tantalum vanadium carbide (TaVC) [No. 156] was studied in DFT (r2SCAN), where its real part of the dielectric function at 633 nm equals 5.0 and its imaginary part of the dielectric constant at a wavelength of 633 nm equals 22.
Sc5Mg4Rh [P4/mmm] was studied in DFT (r2SCAN), where its real part of the dielectric function at 633 nm equals -3.6 and its imaginary part of the dielectric constant at a wavelength of 633 nm equals 13.
In8Se [I4/mmm] was studied in DFT (r2SCAN), where its real part of the dielectric function at 633 nm equals -30 and its imaginary part of the dielectric constant at a wavelength of 633 nm equals 26.
Within r²SCAN+rVV10, RuSn6Bi2 intermetallic [No. 189] is found to have a real part of the dielectric function at 633 nm of -7.1 and an imaginary part of the dielectric constant at a wavelength of 633 nm of 32.
Rh2CuGe [P4/mmm] was studied in DFT (r2SCAN), where its real part of the dielectric function at 633 nm equals 3.6 and its imaginary part of the dielectric constant at a wavelength of 633 nm equals 20.
La2Ru [Pnma] was studied in DFT (r2SCAN), where its real part of the dielectric function at 633 nm equals 7.1 and its imaginary part of the dielectric constant at a wavelength of 633 nm equals 20.
TiZn15 intermetallic [No. 187] was studied in DFT (r2SCAN), where its real part of the dielectric function at 633 nm equals -18 and its imaginary part of the dielectric constant at a wavelength of 633 nm equals 36.
Mg3Pd2Cu intermetallic [No. 123] was studied in DFT (r2SCAN), where its real part of the dielectric function at 633 nm equals -12 and its imaginary part of the dielectric constant at a wavelength of 633 nm equals 7.2.